Calculated properties

1. MnFe4SiB2 (space group I4/mcm), (101) surface, ending in half a plane of Si over Fe: r2SCAN outer atoms move out from slab middle (Si) 0.08 Å
2. Na$_2$AuBi (space group Cmcm, orthorhombic), (110) facet, outermost layer half a plane of Na, subsurface Bi: r2SCAN+rVV10 outer atoms move out from slab middle (Na) -0.66 Å
3. Rb4CuSi2O7 (space group P-1), (1-21) surface, ending in O (out of SiO) over Si (out of SiO) and RbO: r2SCAN outer atoms move out from slab middle (O) -0.30 Å
4. Y$_2$FeCrO$_6$ (space group P2$_1$/c, monoclinic), (111) facet, outermost layer O, subsurface 3 O: r2SCAN+U outer atoms move out from slab middle (O) -0.16 Å
5. TaW (space group Pm-3m), (111) surface, ending in half a plane of W over Ta: r2SCAN outer atoms move out from slab middle (W) -0.37 Å
6. YPt$_3$B (space group P4mm, tetragonal), (100) facet, outermost layer half a plane of YPt, subsurface Pt$_2$B: r2SCAN outer atoms move out from slab middle (Y) -0.20 Å, outer atoms move out from slab middle (Pt) -0.16 Å
7. BaZn$_2$V$_2$O$_8$ (space group P$\bar{3}$, trigonal), (0001) facet, outermost layer half a plane of Ba, subsurface 3 O: r2SCAN outer atoms move out from slab middle (Ba) -0.66 Å
8. NaCuZr2F11 (space group P-1), (011) surface, ending in half a plane of F over 2 F: r2SCAN outer atoms move out from slab middle (F) -0.18 Å
9. SrCoF$_5$ (space group C2/c, monoclinic), (11$\bar{2}$) facet, outermost layer F, subsurface F, F and Sr: r2SCAN+U outer atoms move out from slab middle (F) -0.10 Å
10. Ba$_3$Zr$_2$Se$_7$ (space group I4/mmm, tetragonal), (001) facet, outermost layer Se, subsurface Ba: r2SCAN+rVV10 outer atoms move out from slab middle (Se) 0.02 Å
11. Rh$_3$Si$_4$ (space group Pnma, orthorhombic), (011) facet, outermost layer Si, subsurface RhSi: r2SCAN outer atoms move out from slab middle (Si) -0.29 Å
12. Zr$_4$N (space group Cmce, orthorhombic), (010) facet, outermost layer Zr, subsurface Zr and N: r2SCAN outer atoms move out from slab middle (Zr) -0.09 Å
13. La$_4$Co$_2$Sn$_5$ (space group C2/m, monoclinic), (10$\bar{1}$) facet, outermost layer Sn, subsurface La: r2SCAN outer atoms move out from slab middle (Sn) -0.06 Å
14. BaMg$_5$Ag$_2$ (space group Immm, orthorhombic), (100) facet, outermost layer BaMg$_5$Ag$_2$, subsurface BaMg$_5$Ag$_2$: r2SCAN outer atoms move out from slab middle (Mg) -0.14 Å, outer atoms move out from slab middle (Ba) 0.09 Å, outer atoms move out from slab middle (Ag) -0.15 Å
15. Rb₂HgSnTe₄(100) surface (space group I4̄2m), top layer 2 Te, then Rb₂HgSn: r2SCAN+rVV10 outer atoms move out from slab middle (Te) 0.04 Å
16. Ca3Mg2Cu2Sb4 (space group P-3m1), (0001) surface, ending in Mg over Sb: r2SCAN+rVV10 outer atoms move out from slab middle (Mg) -0.19 Å